Simulation summary

With r2SCAN, we obtain for rhombohedral Mg4Ga3B6 [R-3m] an energy relative to the most stable decomposition products of 45 meV per atom and a density of states at the Fermi energy of 0.27 per eV per atom.

With PBEsol, we obtain for Si: silicon with 2 B added and 4 Si removed, in charge state −1, structure 6ad983 an energy change from the start of -1.73 eV.

Calculations on CsPt3 [P63/mmc] with PBE yield a theoretical bandgap energy of 0.0 eV.

With r²SCAN+rVV10, we obtain for CrMoO4(P2O7) [P21/m] an E_form of -2.0 eV/atom.

Calculations on the (001) surface plane of tetragonal SrAgBi [P4/nmm] with r²SCAN+rVV10 yield a WF of 2.4 eV.

With r2SCAN, we obtain for SiC: 4H-SiC with 1 C and 2 N added, structure a892cc an energy change from the start of -1.11 eV.

Calculations on trigonal Ac2ThN2 [P-3m1] (no spin) with r2SCAN yield an atomic volume of 25 Å³ per atom.

Calculations on Pr3ZnPO4 [R-3m] with r2SCAN yield an average surface energy γ_avg of the Wulff particle of 0.69 J m-2, a fraction of the Wulff shape covered by the predominant {hkl} family of 66 %, a degree of flatness of the equilibrium particle shape of 1.55, a particle elongation (Gibbs–Wulff construction) of 1, a sphericity of the equilibrium crystal shape of 0.82 and a formation energy at a particle size of 5 nm of -2.748 eV/atom.